First-principles data

(0001)-oriented wurtzite-type Ga0.67Sc0.33N between B-terminated TiB2(0001) electrodes at zero bias, 8 cation planes thick, ordered alloy with zigzag chains of the rarer cation, AlB2-type TiB2 strained to fit the film, single domain, at the interface that the polarization points toward by r2SCAN+rVV10 (remark: not checked against measurements; the electrode is strained by up to 5.3%; an electrode reconstructed; an interface reacted) -> surface density of contacts between the film's Sc and the electrode's Ti 3.5 per nm², length of the shortest contact between scandium in the film and titanium in the electrode 3.71 Å, mean interfacial bond length between film Sc and electrode Ti 3.71 Å